First-principles data

MACE-MPA-0 (machine-learned potential) predicts that AlLuSi (Cmcm, No. 63) has a formation energy from the elements of -0.60 eV atom⁻¹.

HISS predicts that SnHg2SiAs4(100) (I-4, No. 82) (film thickness 9.0 Å) (remark: doubtful: it includes the strain energy of another functional's geometry) has a surface energy per unit area of 0.67 J/m2.

vdW-DF predicts that GaAgAuSc(110) (F-43m, No. 216) (film thickness 6.9 Å) (remark: doubtful: it includes the strain energy of another functional's geometry) has a surface energy per unit area of 0.99 J/m2.

LDA predicts that Mg2GeO4(010) (Pbam, No. 55) (film thickness 18.0 Å) has an electron affinity χ of 3.39 eV.

PET-OMAD-S (machine-learned potential) predicts that BiIn2LiSe2 (I-4m2, No. 119) has a shear modulus (VRH average) of 9.76 GPa, a Young's modulus E in the Hill approximation of 26.60 GPa, a polycrystalline Poisson's ratio ν (Hill average) of 0.363, a polycrystalline longitudinal elastic wave velocity vl of 2.829 km/s, a vt (polycrystal) of 1.312 km/s and a Debye temperature ΘD from the average sound velocity of 142.4 K.

r²SCAN+D3(BJ)-ATM gives the As_P defect in CrVO4-type AlPO4 (1 of 8 replaced) a substitution energy of 4.18 eV.

r²SCAN+rVV10 gives the (110) surface of NbAlC (P4/nmm) (6.6 Å film) a workfunction of 3.89 eV.

r2SCAN gives the V_Ti^× defect (site 2 of 2) in MoTi4Zr2N7 (P-1, No. 2) (42-atom supercell) a mean density of states in a window of roughly ±0.4 eV centred on EF of 0.386 states/eV per atom.